crystal & symmetry & case & theory & result \\
\hline
Hf$_{2}$NbC$_{3}$ & P$\bar{3}$m1, trigonal & - & DFT-PBEsol & elastic stiffness constant C$_{33}$ 516.8 GPa; elastic stiffness constant C$_{44}$ 222.7 GPa; free-carrier plasma energy averaged over all directions 4.741 eV; Drude plasma frequency for light polarized in the basal plane 4.699 eV; ħω_p,c 4.824 eV; orientationally averaged ρλ figure of merit 13.82 10⁻¹⁶ Ω m² \\
Ba$_{4}$RhAsBrCl & P2/m, monoclinic & uniaxial strain ∥ [010]: -1% & PBEsol0 & computed E$_{g}$ (direct) 2.057 eV \\